crystal  case  theory  remark  result
an extra Cl atom in amorphous Ta50C25N25  in one cell, at the most stable site, with nearby atoms Ta 2.40, Ta 2.44, C 2.56, Ta 2.63, C 2.75 Å away, without zero-point energy  PBEsol on rescaled r2SCAN geometries  not checked against measurements; the glass itself settled at a site, which makes this unsure; a most stable site has a host atom moved to another place, and a lower one may have been missed; a learned potential made the glass  solution energy per atom at the energetically most favourable site, relative to Cl2(g) -1.14 eV
one additional C atom incorporated in an amorphous TiSi matrix  one cell, most favorable site, Ti–2.06/2.10/2.13/2.19/2.19/2.21 Å, ZPE neglected  RPBE on rescaled r2SCAN geometries  not checked against measurements; a site's energy may be too low, if the glass itself settled; a most stable site has a host atom moved to another place, and a lower one may have been missed; a learned potential made the glass  dissolution energy at the most stable site, per atom, with diamond as reference -0.66 eV
an extra Br atom in amorphous Ru50Ta50  mean over cells, without zero-point energy  DFT-r2SCAN  not checked against measurements; a site's energy may be too low, if the glass itself settled; a most stable site has a host atom moved to another place, and a lower one may have been missed; a learned potential made the glass  solution energy per atom at the energetically most favourable site, relative to Br2(g) 1.65 eV
one additional N atom incorporated in an amorphous Ti35Al15N50 matrix  in one cell, at the most stable site, with nearby atoms Al 1.84, Ti 1.89, Ti 2.06, Ti 2.26, Ti 2.40 Å away, without zero-point energy  PBEsol on rescaled r2SCAN geometries  not checked against measurements; a learned potential made the glass  solution energy per atom at the energetically most favourable site, relative to N2(g) -2.41 eV